- IrMoO6Ru (#156): HSE net moment 0.22 μB/atom
- H3PSe4 (#8): MACE-MPA-0+D3(BJ) (machine-learned potential) energy of formation -0.01 eV/atom
- Cd2Pb3S3Te2 (#160): HSE volume 26.9 Å³/atom
- ordered Hf0.75Ti0.25O2 (#121): HSE volume 10.9 Å³/atom
- CuMo2Ti3 (#164): EAM (force field) volume 16.2 Å³/atom
- Mg3Sn5 (#47): r²SCAN density 5.662 g/cm³, mean distance to the nearest neighbour 3.137 Å, lattice constant a 4.333 Å, lattice constant b 4.535 Å, lattice constant c 9.946 Å, mean distance from the Mg site to its 12 nearest neighbours 3.254 Å
- Al5Co4Ti (#123): DFT-LDA density of states within about 0.2 eV of the Fermi level 0.465 states/eV per atom
- BiIn2IrO8 (#65): r²SCAN longest distance from In to its first shell of neighbours 2.188 Å
- C4SiTa2Ti (#156): TM volume 12.8 Å³/atom
- Bi2O6U (#164), +1% (0001) biaxial strain: GGA-PBEsol lowest optical phonon at the zone centre (negative if imaginary) 65.03 cm⁻¹, mean electronic relative permittivity 7.815, long-wavelength refractive index (mean over directions) 2.796, birefringence (extraordinary less ordinary index) -0.043
- Cu2HgSiTe4 (#31): SevenNet-l3i5 (machine-learned potential) shear modulus (Hill average) 16.96 GPa, Young's modulus (Hill average) 45.12 GPa, Poisson's ratio (Hill average) 0.330, longitudinal speed of sound in a polycrystal 3.275 km/s, transverse speed of sound in a polycrystal 1.649 km/s, elastic Debye temperature 179.6 K
- cubic scandium dodecaboride, pressurized to 6 GPa: WC density of states within about 0.4 eV of the Fermi level 0.078 states/eV per atom
- SeO2 (P42/mbc), -2.4% uniaxial strain along [100]: rev-vdW-DF2 median energy of the optical transitions 6.198 eV, energy relative to the unstrained cell 0.738 meV/atom, uniaxial stress, positive in tension -0.491 GPa
- AgGa5 (I4/mcm): PET-OMat-S (machine-learned potential) (remark: without LO-TO splitting) top optical phonon 190 cm-1
- BrCa3Cl2P (#123): r²SCANh calculated band gap 2.65 eV
- C4H4I2HgN2 (#15): HSE06+D3(BJ) calculated smallest direct gap 2.844 eV, shear modulus (Hill average) 4.10 GPa, Young's modulus (Hill average) 10.73 GPa, Poisson's ratio (Hill average) 0.308, longitudinal speed of sound in a polycrystal 1.889 km/s, transverse speed of sound in a polycrystal 0.994 km/s